compound	symmetry	case	method	remark	result
TcTeSe	F-43m	(100) surface	r²SCAN+rVV10	-	E_surf 0.69 J/m^2
Pt2ThSe4	I41/a	-	r²SCAN	-	cell volume per atom 23.2 Å³/atom
Zr4Mg3N7	R3	-	r²SCAN	-	room-temperature resistivity 41.5 μΩ cm
RhSiSe	Pbca	-	HSE06	-	hole Fermi surface complexity factor (HSE06) 5.8; HSE06 hole effective mass along the lightest direction 0.33 m_e; HSE06 hole effective mass along the heaviest direction 0.85 m_e; min[E_VB1(k) − E_VB2(k)] for the top two valence bands near the VBM (HSE06) 0.00 eV; assured HSE06 complexity factor for holes 2.1; assured DOS mass m_d* for holes from HSE06 1.06 m_e
Cs2Hg2ZnSnSb4	Pmn21	-	Boltzmann equation in r²SCAN	without scattering by electrons; metallic, and in good metals electrons carry most of the heat; the lattice part leaves out scattering by electrons, so may be too high	highest-to-lowest directional ratio of lattice thermal conductivity κ_l at 300 K obtained by solving the BTE with r2SCAN force constants 1.59; lattice contribution to the thermal conductivity along the least conducting axis at 300 K, calculated by solving the BTE with the r²SCAN functional 0.45 W/m-K; κ_l,avg at T = 300 K (r²SCAN) 0.54 W/m-K
Ge(SO4)2	C2/c	-	r²SCAN+rVV10	-	bulk elastic modulus 20 GPa
CsZr2Ti3NbO13	P-1	gap: HSE06, wavelength: 589, thickness: 500	r²SCAN with independent particles and HSE06's gap, at 589 nm	-	sub-direct-gap refractive index n(589 nm) 1.90; birefringence at 589 nm (if below the direct band gap) 0.192
VCs3Se4	Pnma	-	r²SCAN	-	formation enthalpy -1.33 eV per atom
Zn2HgSe3	Imm2	bands: hse06, direction: fastest, kelvin: 300, field: 100, length: 50	ensemble Monte Carlo (on r²SCAN's valleys corrected by HSE06)	-	peak electron drift velocity 1.74 10⁷ cm/s; field E at which electron v_d reaches 90% of v_max 15 kV/cm; electron peak-velocity field 20 kV/cm; (v_peak − v_d(2E_peak))/v_peak for electrons 34 %; electron drift velocity at 100 kV/cm 0.68 10⁷ cm/s; ensemble-averaged electron energy at a field strength of 100 kV/cm 1.183 eV
Sn4SbPTe4	C2/m	-	r²SCAN	-	modulus of elasticity in shear 30 GPa; elastic modulus 74 GPa
Al6Mg5O14	P2/m	temperature: 300	r²SCAN	-	largest principal value of the r2SCAN BTE lattice thermal conductivity tensor at 300 K 20.15 W/m-K; average lattice thermal conductivity κ_L at 300 K without isotope scattering (Boltzmann transport equation, r2SCAN) 13.18 W/m-K; four-phonon contribution to the total scattering rate of heat-carrying phonons at 300 K (BTE, r2SCAN) 6.1 %; κ-weighted median phonon MFP (r2SCAN, BTE, 300 K) 30.5 nm; phononic thermal conductivity κ_ph parallel to the crystallographic a axis at 300 K from the BTE at the r2SCAN level 9.64 W/m-K; lattice thermal cond. κ_latt ∥ b (T = 300 K, r2SCAN, Boltzmann eq.) 20.15 W/m-K
Bi5Sb3S12	R3	-	r²SCAN+rVV10	-	modulus of elasticity in shear 13 GPa; elastic modulus 30 GPa
MoNbO4	Pbcn	-	r²SCAN+U	-	density 6.03 g/cm³; energy relative to the most stable decomposition products 40 meV atom⁻¹
Pt2MnMgO6	R3	-	r²SCAN+U	-	formation enthalpy -1.46 eV per atom
Sn3Ag6Ge4Si3P12(0001) slab	R3	-	r²SCAN+rVV10	may be polar	E_surf 1.06 J/m^2
SnZnCdTe4	I-4	-	r²SCAN	-	net spin moment 0.00 μB/atom